When ordered HgSe0.75S0.25 (Pm) is calculated with r2SCAN+D3(BJ), the hole mass (harmonic mean over directions) is 0.729 m_e.
We ran DFT (r2SCAN) on Sr8N4O (F-43m) and found that its energy of formation is -0.98 eV per atom.
We ran DFT (PBEsol) on a neutral V_Hg center (site 1 of 3) in ordered Cd0.125Hg0.375Zn0.5S (P3m1) (48-atom supercell, referenced to the pure elements) and found that its defect formation energy is 2.05 eV.
When the (11-20) surface plane of ordered Hg0.25Zn0.75S0.75Se0.25 (R3m) (5.9 Å slab) is calculated with DFT (r2SCAN), the calculated smallest direct gap is 2.124 eV.